We ran r2SCAN on HSE06 geometries on Cd on Al's site in wurtzite AlN (P63mc) (charge 0, spin 1/2, about C3v symmetry, nucleus: Al with 4 N at 1.89 to 1.90 Å, 2.8 Å from the atom with the most spin) (remark: the isotropic part lacks core polarization) and found that its ²⁷Al isotropic hyperfine coupling constant is 4.60 MHz and its ²⁷Al anisotropic hyperfine constant b (A∥ = a + 2b) is 0.33 MHz.
We ran DD-PBE0 on HSE06 geometries on a complex of a Hf substitutional on Al and a Ca substitutional on Al (HfAl–CaAl) in α-Al2O3 (R-3c, #167) (charge -1, spin 1/2, about C3 symmetry, nucleus: Al with 6 O at 1.84 to 2.01 Å, 3.52 Å from the atom with the most spin, mean of 3 alike) (remark: the isotropic part lacks core polarization) and found that its ²⁷Al isotropic hyperfine coupling constant is 2.92 MHz and its ²⁷Al anisotropic hyperfine constant b (A∥ = a + 2b) is 0.58 MHz.